ZnInGaO4 (R3m), Sn_In center, ordered approximant, +1 charged defect, excl. free-carrier scattering, directional avg. by PBEsol (partly with r²SCAN force constants) + T-matrix and Boltzmann transport (remark: the same calculation in r2SCAN missed its lab check on dopants that give free carriers; the defect's scattering is probably a little low; the real, disordered material conducts heat much less well) => n_defect for a 10% reduction in κL at 300 K 5.1e+20 cm^-3
amorphous SiOCN network in which 11% of the atoms are hydrogen (simulation cell Si40O40N18C10H14), one Xe atom, one cell's bottleneck, 9 Si/2 C/4 N/3 O ring, center 1.67 Å from nearest pristine-glass atom, min. contact 2.48 Å (Xe–H) by PBE0-D3(BJ) on r²SCAN+rVV10 geometries (remark: not checked against measurements; the glass is a bond-switching model) => permeation barrier (highest point on the lowest-barrier path through the glass, relative to the free gas) 2.31 eV, diffusion activation energy ED (maximum along the most favourable pathway through the glass, measured from the most stable site) 2.76 eV
bare RuAl(110) surface, C atom (in C2H5O; bonded to 2 H, O and C) of reacted Si(OEt)4 (split into C6H15O3Si (on Al and Ru) and C2H5O (on Al and Ru)), surface concentration Γ = 1.00 nm⁻² by r²SCAN ΔSCF on r²SCAN+rVV10 geometries (remark: not checked against measurements; other products may be lower) => core-level C 1s binding-energy shift (relative to C bonded to 2 H, O and C in gaseous Si(OEt)4, after adding the adsorbate-free surface's work function) -1.29 eV, initial-state part of the C 1s shift (relative to C bonded to 2 H, O and C in gaseous Si(OEt)4, after adding the adsorbate-free surface's work function) 1.41 eV, final-state (screening) part of the C 1s shift (relative to C bonded to 2 H, O and C in gaseous Si(OEt)4, after adding the adsorbate-free surface's work function) -2.70 eV
otherwise H-passivated 4H-SiC(000-1) surface with bilayer-high steps, reaction SiH3* + H* → SiH2* + H2(g) (elimination from an adsorbed fragment; the group's H leaves with the other site's H) at two neighbouring atoms of a step's edge (Si-SiH3 and Si-H), surface supercell of 2.62 nm² by transition-state theory on HSE06-D3(BJ)//r²SCAN+rVV10 (remark: not checked against measurements) => lg(k/s⁻¹) at 1100 °C 2.9, lg(k/s⁻¹) at 1350 °C 4.7, lg(k/s⁻¹) at 1600 °C 6.0
the gas-phase dissociative ionization e⁻ + MnCp(NH2) → Mn(NH2) + Cp⁺ + 2 e⁻ by PBE0-D3(BJ)//ωB97X-D3(BJ) (remark: not checked against measurements; a ground state's spin is unsure) => 0 K thermochemical limit for the reaction 11.55 eV
dissociation of an isolated Ta(O)H2 molecule into TaH2 and O⁻ upon capture of a free electron by CCSD(T)//ωB97X-D3(BJ) (remark: not checked against measurements; some of this molecule's thresholds have a large triples correction; a ground state's spin is unsure) => 0 K thermochemical limit for the reaction 7.21 eV
porous organosilicate glass (SiCOH) with a CH3:Si ratio of 2:3 (Si27C18O45H54 model), reaction Si-CH3 + NH3 → Si-NH2 + CH4 of one molecule with one Si-CH3 bond, product state for one representative 1.83 Å Si–C bond, attacked Si initially coordinated by 3 O and 1 C, leaving C by 3 H and 1 Si at 110°, 110° and 112° to that bond by r²SCAN+rVV10 (remark: the glass is a bond-switching model) => Bader effective charge of the Si being attacked 3.24 e, Bader charge q of the N from the incoming molecule -1.65 e
the gas-phase dissociative ionization e⁻ + ScCl → Sc + Cl⁺ + 2 e⁻ by B2GP-PLYP-D3(BJ)//ωB97X-D3(BJ) (remark: not checked against measurements; a ground state's spin is unsure) => 0 K thermochemical limit for the reaction 17.36 eV